DFT results

α′-gallium(III) sulfide (space group Cc)
functional: r2SCAN meta-GGA
calculated VBM–CBM gap: 2.3 eV
observed: band gap 2.8 eV

TiPtSi (space group P-62m)
functional: HSE06 hybrid DFT
calculated VBM–CBM gap: 0.0 eV

LaNiSb (space group F-43m)
functional: HSE06 hybrid DFT
calculated VBM–CBM gap: 0.7 eV

Cs2SiP2 (space group Ibam)
functional: HLE17
calculated VBM–CBM gap: 2.0 eV

CsRbLu2O4 (space group P-6m2)
functional: N12
calculated VBM–CBM gap: 3.0 eV

WV4C5 (space group P-6m2)
functional: mBEEF
calculated VBM–CBM gap: 0.0 eV

Ca4TeO3 (space group Pm-3m)
functional: HSE06 hybrid DFT
calculated VBM–CBM gap: 3.5 eV

Ir4PdPt3 (space group I4/mmm)
functional: HSE06 hybrid DFT
calculated VBM–CBM gap: 0.0 eV